At the r²SCAN level, La4RuIn12 [Im-3m] shows a formation energy per atom of -0.57 eV/atom.

At the r2SCAN+rVV10 level, C9H4BrN3S2 [P21/c] shows a formation energy per atom of 0.14 eV/atom.

At the r²SCAN level, V2Ni3Ru3 [Pmmm] shows a formation energy per atom of -0.18 eV/atom.

At the r²SCAN level, Zr6In2ON [I4/mmm] shows a formation energy per atom of -1.11 eV/atom.

According to r²SCAN, SnSbF5 [Cc] has a formation energy per atom of -2.42 eV/atom.

According to r²SCAN, CaRhIrGa2 [I-4m2] has a formation energy per atom of -0.72 eV/atom.

According to r²SCAN, HfCoCu [Cmcm] has a formation energy per atom of -0.18 eV/atom.

At the r2SCAN+rVV10 level, NbTeSe [R3m] shows a formation energy per atom of -0.77 eV/atom.

According to r²SCAN, Ca2VPt7P3 [I-4m2] has a formation energy per atom of -0.94 eV/atom.

According to r²SCAN, Sr2PdAgP2 [P-6m2] has a formation energy per atom of -1.00 eV/atom.

At the r²SCAN level, KCeCu2P2 [P-3m1] shows a formation energy per atom of -0.83 eV/atom.

According to r²SCAN, LiYb3Cd2 [P-3m1] has a formation energy per atom of -0.27 eV/atom.